We ran r2SCAN+rVV10 on ScAl2Te4 in R-3m and found that its theoretical bandgap is 0.0 eV.
We ran r²SCAN on tetragonal Ir7Al in P4/mmm and found that its E_form is -0.2 eV per atom.
We ran HSE on trigonal ZnBeS2 in P3m1 and found that its theoretical bandgap is 4.2 eV.
When cubic ThN2H2 in Pa-3 is calculated with r2SCAN+rVV10, the net magnetization is 0.0 Bohr magnetons per atom.
When hexagonal CuNbS2 in P63mc (face: (0 0 1)) is calculated with r2SCAN, with faces that a learned potential relaxed and DFT didn't, the 5 nm particle formation energy from slabs optimized with a machine learning potential rather than DFT is -0.789 eV per atom.
We ran r²SCAN on cubic Ba2ZnTeO6 in Fm-3m and found that its E_form is -2.2 eV per atom.
We ran GGA-PBE on the Si(O)–Si dimer terminated by H3CO on the left and OH on the right and found that its strain plus steric repulsion energy is 0.86 eV per dimer.
When GaAs, doped with 10^18.06 cm⁻³ Zn, grown at 800 °C with anion share 0.15 is calculated with our DFT code (r2SCAN) (remark: an upper limit), the log₁₀ of the charge carried by compensating defects in e per cm³ is 12.
We ran r²SCAN on orthorhombic Cs3(HF2)2I in Amm2 and found that its V/N is 24 Å³ per atom.
We ran r2SCAN+rVV10 on orthorhombic BaAc2Pd2Pt in Cmcm and found that its crystal density is 9.76 g/cm3, its formation energy with respect to competing phases is 0 meV/atom, its cohesive energy (E_coh) is 5.02 eV per atom and its electronic DOS g(EF) is 0.53 per eV per atom.
We ran VASP (PBEsol) on beryllium-doped GaAs with a dopant concentration of 10^19.9 cm⁻³, annealed at 550 °C after growth at 1000 °C, an anion share of 0.6 and a hydrogen partial pressure of 10^−1 bar and found that its common logarithm of the number of holes per cubic centimeter is 19.90, its log₁₀ of the charge carried by compensating defects in e per cm³ is 15.84, its log₁₀ of the solubility C_sol in cm⁻³ is 20.94 and its dopant supersaturation is -0.673 eV.
We ran our DFT code (PBEsol) on Si: silicon with 1 Al added and 3 Si removed, in charge state +1, structure 588c1d and found that its E − E_initial is -0.54 eV.
We ran r²SCAN on hexagonal Y2Ni2I in P63/mmc and found that its weighted surface energy γ̄ (Wulff shape) is 0.64 J/m2, its percentage area of the main crystallographic form in the equilibrium habit is 56 %, its ECS flatness is 2.93, its particle elongation (Gibbs–Wulff construction) is 1, its Wulff crystal sphericity is 0.77 and its formation energy E_f of 5 nm NPs is -0.578 eV per atom.
We ran GGA-PBEsol on tetragonal Cs3Cd2Cl2F5 in I4/mmm and found that its V/N is 22 Å³ per atom.
We ran r²SCAN on the H/Si2/H slab (ε = +3%, p2D = 1.7×10¹³ cm⁻²) and found that its electric-field-induced band gap shift is -6 meV, its gate electrode voltage is -2.02 V and its capacitance equivalent thickness is 1.71 nm.
When three-coordinated O vacancy next to Nb and Si dopants in HfO2 (Δμ(O) = −3 eV) is calculated with VASP (PBEsol, Makov-Payne) (remark: Fermi level 2 eV below the conduction edge), the defect formation energy is 2.90 eV.